| compound | space group | case | theory | remark | result |
|---|---|---|---|---|---|
| Ru$_{2}$ZnO$_{6}$ | P4$_{2}$/mnm, tetragonal | iridium on the ruthenium site, 1/8 substitution | r2SCAN+SOC | doubtful: the average over energy may be far from the value at the Fermi level itself, and can even change the other way | average DOS within approximately ±0.4 eV of the Fermi level 0.554 states/eV per atom |
| LaLuCr$_{2}$CSi$_{2}$ | Cmcm, orthorhombic | - | DFT (PBEsol) | - | average DOS within approximately ±0.4 eV of the Fermi level 0.823 states/eV per atom; energy of mixing ΔE$_{mix}$ (reference states: La$_{2}$Cr$_{2}$CSi$_{2}$ and Lu$_{2}$Cr$_{2}$CSi$_{2}$, both in space group I4/mmm) 26.99 meV/atom |